Simulation summary

According to optB88-vdW//rev-vdW-DF2, the decomposition of chemisorbed or physisorbed SiFI3 to surface-bound SiFI2 and I on Co/Si-terminated CoSi2(110) (remark: not checked against measurements) has an energy of reaction with all species adsorbed separately of -1.39 eV.
According to rev-vdW-DF2, the band of the bend of CH bonded to two C and Ru (mixed with the wag of CH2 bonded to two C; the 2nd highest in wavenumber of 8 such; one mode per cell) at the reacting site after the step Ru(chd)(CO)3 → Ru(chd)(CO)2* + CO (chd = 1,3-cyclohexadiene) on (101) surface of α-cristobalite SiO2 with 4.9 Q³ silanols/nm² (cell covering 1.6 square nanometres) (remark: not checked against measurements; the product may have lower forms) has an IR band intensity per simulation cell (electric field along the surface normal) of 1.1 km/mol.
According to DFT-HSE06, the Ga-H pair (Ga_Hf–H_i) in ordered Hf0.5Zr0.5O2 (Pc) (polar orthorhombic phase, Hf and Zr in alternate (001) planes, charge +1, spin 1/2, about C1 symmetry, nucleus: Hf with 7 O at 2.09 to 2.29 Å, 3.49 Å from the atom with the most spin) (remark: a lower, rearranged state exists) has a N↑ − N↓ in the atom's Voronoi cell of -0.004 electrons and a Nd↑ − Nd↓ in the atom's PAW sphere of -0.004 electrons.
At the DD-PBE0 level, one F atom replacing one O atom in a-InGaZnO4 (O site with d(O–Ga) = 2.02 Å and d(O–In) = 2.11, 2.16, 2.29 Å in the defect-free cell) (remark: a learned potential made the glass; not checked against measurements; one site in one model) shows a Fermi level, counted upwards from the conduction band minimum, at which the ion takes two electrons and parts into a neutral O vacancy and a distant ion (charge +1) of 0.26 eV.